DFT results

Calculations on the gas-phase reaction In(dmap)3 + H2O → In(OH)(dmap)2 + Hdmap (dmap: 1-dimethylamino-2-propoxo) with ωB97M-V//PBE0-D3(BJ) (remark: not checked against measurements) yield a reaction enthalpy at 298 K of 20.3 kJ/mol, a Gibbs energy of reaction at 298 K and 1 bar of -1 kJ/mol, a Gibbs energy of reaction at 500 K and 1 bar of -16 kJ/mol and a Gibbs energy of reaction at 700 K and 1 bar of -31 kJ/mol.
Calculations on an isolated pair of neutral F and Pt atoms (lowest electronic state found, relative to the separate atoms) with scalar-relativistic r2SCAN (remark: not checked against measurements; lacks spin-orbit coupling, which matters here) yield an interaction energy (1.4 Å apart) of 3.131 eV, an interaction energy (1.5 Å apart) of -0.487 eV and an interaction energy (1.6 Å apart) of -2.429 eV.
Calculations on one H2O molecule in hydrogenated amorphous silicon carbide (SiC:H) with 42% H (modelled as Si40C44H60) (at one cell's bottleneck, centred 1.59 Å from the nearest atom of the undisturbed glass, closest contact H to H 1.77 Å, at the transition state) with r2SCAN+rVV10 (remark: the glass is a bond-switching model; what the saddle joins is unconfirmed; the barrier is only a lower bound for its path; a lower path may be missing) yield a harmonic wavenumber of the guest with the glass held still (highest mode) of 3800 cm-1, a harmonic wavenumber of the guest with the glass held still (2nd highest mode) of 3690 cm-1, a harmonic wavenumber of the guest with the glass held still (3rd highest mode) of 1600 cm-1, a harmonic wavenumber of the guest with the glass held still (4th highest mode) of 480 cm-1, a harmonic wavenumber of the guest with the glass held still (5th highest mode) of 300 cm-1 and a harmonic wavenumber of the guest with the glass held still (6th highest mode) of 230 cm-1.
Calculations on gaseous Mn(CO)4⁻ (triplet, anion of: tetracarbonylmanganese) with B2GP-PLYP-D3(BJ)//ωB97X-D3(BJ) (remark: the singlet is spin-contaminated, so the true gap is probably about twice this) yield an electronic energy of the singlet relative to the triplet of 0.60 eV.
With ωB97M-V//PBE0-D3(BJ), we obtain for the gas-phase reaction Pt(MeCp)Me3 + H2O → Pt(MeCp)Me2(OH) + CH4 (remark: not checked against measurements; the barrier from the reactants' complex may be much higher) an activation enthalpy at 298 K (one step, from separated reactants) of 184.9 kJ/mol, a Gibbs energy of activation at 298 K and 1 bar (one step, from separated reactants) of 231 kJ/mol, a Gibbs energy of activation at 500 K and 1 bar (one step, from separated reactants) of 263 kJ/mol and a Gibbs energy of activation at 700 K and 1 bar (one step, from separated reactants) of 293 kJ/mol.
Calculations on Au on Si's site next to N on Si's site in diamond cubic Si (space group Fd-3m) (charge 0, spin 1, about C3v symmetry, nucleus: Au with 3 Si at 2.41 Å, part of the defect and with the most spin) with HSE06 (remark: transition-metal guests' couplings missed their lab check; the ground state is unsure; the orbital term is left out, and may be large) yield a principal ¹⁹⁷Au hyperfine value (smallest in size) of -44.4 MHz, a principal ¹⁹⁷Au hyperfine value (middle in size) of -44.4 MHz, a principal ¹⁹⁷Au hyperfine value (largest in size) of -77.6 MHz and a core-polarization part of the isotropic ¹⁹⁷Au hyperfine coupling of -4.97 MHz.
With PBEsol, we obtain for rutile TiO2 with 2 La for Ti and 1 O vacancy in 8 formula units (lowest arrangement found, (001) film at -2% biaxial strain, space group P1, the ideal rutile cell's axes a ≤ b, single domain at 0 K and fixed strain) (remark: the same calculation in r2SCAN+rVV10 missed its lab check; the rutile cell is partly reconstructed; r2SCAN+rVV10 missed a lab check of how strain shifts anatase's soft mode; undoped rutile TiO2 comes out much too soft) a polarization induced by 1 MV/cm (normal to the film, in the softer sense) of 2.34 μC/cm² and an energy density stored at 1 MV/cm (normal to the film, in the softer sense) of 1.17 J/cm³.
With r2SCAN+rVV10, we obtain for EtCOOH adsorbed on fluorinated monoclinic HfO2(-111), with 18.3 F per nm² (adsorbed as the whole molecule, 0.76 per square nanometre) (remark: the surface is metastable, as it has a lower form; a bond of the surface opens) a shortest bond from adsorbate O to surface Hf of 2.17 Å, a shortest hydrogen bond (O-H···F, from the adsorbate's H to the acceptor) of 1.57 Å, a largest change in C-O bond length on adsorption of -0.059 Å, a largest change in O-H bond length on adsorption of 0.027 Å and a largest change in C-C bond length on adsorption of -0.014 Å.
With r2SCAN on r2SCAN+rVV10 geometries, we obtain for an F atom (bonded to Si of the surface) of reacted MoF6 (split into CH3F5Mo (with CH3 from the slab, with no bond to the surface) and F (on Si)) on amorphous SiO2 with 2.1 OSiMe3 and 2.1 OH per nm² (coverage 0.69 per nm²) (remark: one small patch, and a learned potential made the glass; the surface is metastable, as it has a lower form; other products may be lower) a Bader charge of F (ground state) of -0.85 e, a Bader charge of F (with the core hole, counting its charge) of -0.05 e and an adsorbate's gain of Bader electrons with the core hole (which overstates the charge transfer) of 0.24.
Calculations on Hf(MeCp)2Me(OMe) adsorbed on bare β-Mo2N(001) (coverage 0.69 per nm², reacted: split into HfC13H17O (on Mo) and CH3 (on Mo), 1 Hf-C bond opened) with r2SCAN+rVV10 (remark: this method missed its lab check; the surface is metastable, as it has a lower form; other products may be lower) yield a reactive adsorption energy from the gas (negative if exothermic) of -2.64 eV.
With optB86b-vdW, we obtain for a bilayer of H-MoSTe (S-Mo-Te from the bottom) on WSe2 in AbA AcA stacking (registry given bottom first, anions in caps, strained to a shared lattice constant a) (remark: not checked against measurements; sensitive to the choice of valence shells) an energy relative to AbA BaB stacking of 73.90 meV per unit cell and an interlayer spacing between the facing atomic planes of 3.655 Å.
With optB88-vdW//rev-vdW-DF2, we obtain for the adsorption system AlH3(N(CH3)3) on nickel (111) (remark: the same calculation in rev-vdW-DF2 missed its lab check on binding energies) a harmonic free energy of adsorption at 10 Pa (200 °C) of -1.51 eV, a harmonic free energy of adsorption at 10 Pa (300 °C) of -1.25 eV and a harmonic free energy of adsorption at 10 Pa (400 °C) of -0.99 eV.
With rev-vdW-DF2, we obtain for the reaction Ru(Me-amd)2(CO)2* → Ru(CH3NC(CH3)NCH2)(Me-amd)(CO)2* + H* on Ru(0001) precovered with 5.0 O per nm² (1.59 nm² cell, Me-amd: N,N'-dimethylacetamidinate) a C-H distance in the transition state (breaking bond) of 1.52 Å, a magnitude of the transition state's imaginary frequency (rigid slab) of 969 cm-1, a net Bader charge on the adsorbate in the transition state of -0.75 e and a zero-point correction to the forward barrier of -0.15 eV.
Calculations on tetrakis(dimethylamido)hafnium adsorbed on a full inhibitor layer of butylphosphonic acid (bound by BuPO3H2 + OH* → PC4H10O3* + H2O; 3.4 per nm²) on OH-terminated amorphous TiO2 (4.1 OH nm⁻²) (lateral cell area: 1.46 nm²) with optB88-vdW//r2SCAN+rVV10 (remark: not checked against measurements; one patch of a glass that a learned potential made) yield a molecular adsorption energy (negative if bound) of -1.33 eV.
Calculations on aqueous-phase [Mg(C2O4)(H2O)4] (octahedral, singlet, ligand bound by 2 carboxyl O; ligand, in any protonation state: oxalate) with B3LYP-D4/C-PCM with no outer waters yield a shortest bond length from Mg to the ligand's carboxyl O of 2.044 Å, a longest bond length from Mg to the ligand's carboxyl O of 2.054 Å, a shortest bond length from Mg to water of 2.085 Å and a longest bond length from Mg to water of 2.111 Å.
With r²SCAN, we obtain for Al substituting for Cu at the coincidence interface of Al-terminated θ-CuAl2(001) with Ti(0001) (substituting on the most open Cu site, one antisite atom per 1.08 nm², matched at 3:15 surface cells, rotated by 15°, Ti strained by 0.1% and -3.6%) (remark: not checked against measurements; an idealized interface, with no sites tried inside the Ti; the partner has distorted; the host has moments that may be an artifact; the interface was relaxed in a higher electronic state) a segregation energy from a substitutional site in bulk CuAl2 (negative if bound) of -0.35 eV.
Calculations on adsorbed CH2CH on Ni/Si-terminated NiSi(111) with RPBE//rev-vdW-DF2 (remark: the same calculation in rev-vdW-DF2 missed its lab check) yield a formation energy (against CH4(g) and H2(g)) of 1.54 eV.
With LC-ωPBE-D3(BJ)/SMD//B3LYP-D4, we obtain for the aqueous cleavage of the Si-O bond of Si(OH)3-OAl(OH)3⁻ (a cluster model of a silicate of Al) by water (helped by H3PO4) (3 additional explicit H₂O, etchant at 1 mol L⁻¹, associative reaction path) (remark: this method missed its lab check; includes the metal's uptake of water; the metal may hold too few waters; forms with a further bridge, which can be much lower, were left out) a Gibbs energy of the reactant complex relative to the separated reactants (25 °C) of -7.2 kJ/mol, a Gibbs energy of the first transition state relative to the separated reactants (Si-O forms, 25 °C) of 70.3 kJ/mol, a Gibbs energy of the first intermediate relative to the separated reactants (adduct, 25 °C) of 55.5 kJ/mol, a Gibbs energy of the second intermediate relative to the separated reactants (adduct, 25 °C) of 43.6 kJ/mol, a Gibbs energy of the third transition state relative to the separated reactants (Si-O breaks, 25 °C) of 52.8 kJ/mol and a Gibbs energy of the product complex relative to the separated reactants (25 °C) of -0.5 kJ/mol.
Calculations on an H atom (neighbours Ga at 1.82 Å (which has 4 O), In at 1.88 Å (5 O); nearest O at 2.37 and 2.42 Å; H at 1.58 Å) at an O vacancy holding two H (charge +2; as one H on metal and a hydroxyl; the missing O was bonded to 1 In and 3 Zn; nearest metals Zn at 1.7 Å, Zn at 2.2 Å, Zn at 2.2 Å, In at 2.5 Å and Zn at 3.0 Å) in amorphous In-Ga-Zn oxide (In:Ga:Zn = 2:1:3) with HSE06 on r2SCAN geometries (remark: such values missed their lab check, which had only other elements; a learned potential made the glass) yield a quadrupole coupling C_Q of ²H of 0.068 MHz and a field-gradient asymmetry η of 0.28.
With HSE06 on r2SCAN geometries, we obtain for an O atom (bonded to 3 Ga; 2.47 Å from the defect) at an O vacancy (charge 0; the missing O was bonded to 1 In, 1 Ga and 1 Zn; nearest metals Ga at 1.5 Å, Zn at 1.7 Å, In at 2.1 Å, Ga at 2.8 Å and Ga at 3.3 Å) in a-InGaZnO4 at a low density of 5.53 g/cm³ (remark: such values missed their lab check; a learned potential made the glass) a quadrupole coupling C_Q of ¹⁷O of 5.59 MHz.
With B2GP-PLYP-D3(BJ)//ωB97X-D3(BJ), we obtain for the gas-phase dissociation AlH2Cl → AlHCl + H (remark: not checked against measurements) a bond dissociation energy at 0 K of 3.47 eV.
With rev-vdW-DF2//r2SCAN+rVV10, we obtain for the etch step *PtCl + *Cl → PtCl2(g) (the Pt is an adatom, and takes Cl from the terrace) on Pt(111) with 3.7 Cl/nm² on the terrace (lateral cell area of 1.07 nm²) (remark: not checked against measurements; its electronic state is in doubt; the open-shell product is less sure) a reaction energy (to the separated products) of 2.75 eV, a desorption energy of the gaseous product of 2.99 eV and a desorption energy of the gaseous product (from its lowest adsorbed form found) of 3.25 eV.
With HSE06-D3(BJ)//r2SCAN+rVV10, we obtain for the reaction O-H* + Hf(NEt2)4 → O-Hf(NEt2)3* + HNEt2 (first ligand exchange) on (0001)-oriented α-Al2O3 with a hydroxylated surface, 15.3 bridge-bonded OH per nm² (1.37 nm² slab cell) (remark: r2SCAN+rVV10 missed its lab check on barriers; a higher saddle may lie on the way; includes a rearrangement after desorption) an overall barrier (largest rise from any state to a later one, desorption included) of 0.75 eV.
Calculations on the dissociative (e,2e) reaction of gas-phase IrH(PF3) leading to neutral Ir(PF3) and the H⁺ ion with B2GP-PLYP-D3(BJ)//ωB97X-D3(BJ) (remark: not checked against measurements; includes a large, rough spin-orbit shift) yield a thermochemical threshold energy at 0 K of 16.29 eV.
With optB88-vdW//rev-vdW-DF2, we obtain for the HI/Cu(111) adsorption system (remark: the same calculation in rev-vdW-DF2 missed its lab check) an adsorption energy (negative if bound) of -0.36 eV.
Calculations on tetragonal (P42/nmc) ZrO2 with Si on 6.25% of the cation sites and uncompensated vacancies on 1.56% of the O sites (stress-free, one quasi-random Zr30Si2O63 cell) with HSE06 (remark: the same calculation in r2SCAN+rVV10 missed its lab check; the tetragonal cell is distorted, and is tetragonal only on average) yield a mean static permittivity (at fixed strain) of 37.1, a lowest principal static permittivity (at fixed strain) of 21.5, a middle principal static permittivity (at fixed strain) of 39.7 and a highest principal static permittivity (at fixed strain) of 50.1.
With rev-vdW-DF2 + harmonic transition-state theory, we obtain for outward migration of hydrogen at Mo(110) (θ_H = 1.8 atoms/nm², lowest minimum 2.15–4.3 Å deep → lowest subsurface minimum ≤ 2.15 Å deep, tunneling excluded) a log10 of the rate constant in s⁻¹ (200 °C) of 9.6, a log10 of the rate constant in s⁻¹ (300 °C) of 10.3 and a log10 of the rate constant in s⁻¹ (400 °C) of 10.7.
Calculations on H bound to the Mo vacancy in hexagonal MoC (space group P-6m2) (H coordinated by 1 C, vacancy formation energy included, H referenced to H2 gas and removed Mo to elemental Mo) with RPBE on rescaled r2SCAN geometries (remark: not checked against measurements) yield a solution energy (without zero-point energy) of 5.37 eV and a solution energy (with zero-point energy from r2SCAN) of 5.49 eV.
With harmonic transition-state theory on RPBE//rev-vdW-DF2, we obtain for the decomposition of adsorbed Al(acac)(N(CH3)2)2 to adsorbed Al(acac)(N(CH3)2) and adsorbed N(CH3)2 on the Al/Ni-terminated (110) surface of NiAl (acac: acetylacetonate) a log10 of the forward rate constant in s⁻¹ (200 °C) of 10.9, a log10 of the forward rate constant in s⁻¹ (300 °C) of 11.3, a log10 of the forward rate constant in s⁻¹ (400 °C) of 11.5, a log10 of the backward rate constant in s⁻¹ (300 °C, per site at unit coverages) of 9.4 and a log10 of the reaction probability per collision from the gas (300 °C) of -9.3.
Calculations on the reaction WCl6* + AlH2* → WCl5* + AlH2Cl* on W(110) with harmonic transition-state theory on rev-vdW-DF2 (remark: this method missed its lab check on barriers; only an estimate, as no saddle converged) yield a log10 of the forward rate constant in s⁻¹ (200 °C, per site at unit coverages) of 9.0, a log10 of the forward rate constant in s⁻¹ (300 °C, per site at unit coverages) of 9.7, a log10 of the forward rate constant in s⁻¹ (400 °C, per site at unit coverages) of 10.2 and a log10 of the backward rate constant in s⁻¹ (300 °C, per site at unit coverages) of -24.5.
With r2SCAN ΔSCF, we obtain for a P-site vacancy (V_P) in cubic InP (space group F-43m) (charge -1, atom: P with 4 In at 2.55 to 2.59 Å, 4.2 Å from the defect) (remark: such values missed their lab check, which had only other elements; one k-point can split like atoms by about 0.3 eV) a core-level P 2p binding-energy shift (relative to the perfect crystal) of -0.41 eV, an initial-state part of the P 2p shift (relative to the perfect crystal) of -0.35 eV and a final-state (screening) part of the P 2p shift (relative to the perfect crystal) of -0.06 eV.
Calculations on the reaction O-H* + GaMe3 → O-GaMe2* + CH4 (first ligand exchange) on hydroxylated rutile SnO2 (110) surface with terminal and bridging OH densities of 4.7 and 4.7 nm⁻² respectively (1.29 nm² slab cell) with RPBE//r2SCAN+rVV10 (remark: not checked against measurements; sensitive to the slab's thickness) yield an adsorption energy before reaction (negative if bound) of 0.20 eV, a reaction energy (from the separated reactants to the separated products) of -1.15 eV, a reaction energy (from the separated reactants to the adsorbed products, before desorption) of -1.05 eV and a desorption energy of the gaseous product of -0.10 eV.